First-principles data

Within rev-vdW-DF2, the surface reaction SiH2I2* → SiH2I* + I* over Si-terminated TaSi2(10-12) with a preadsorbed I density of 6.5 per nm² (simulation cell of 1.53 nm² in the surface plane) (remark: this method missed its lab check on clean surfaces' barriers; the surface itself rearranges; the layer rearranges into a higher form than its reference, and a lower one may exist; the barrier may be far too high, as the path may not begin at the reactant's lowest pose; the search may have missed a lower arrangement of the layer) is found to have a reverse activation barrier from the separately adsorbed products of 0.95 eV.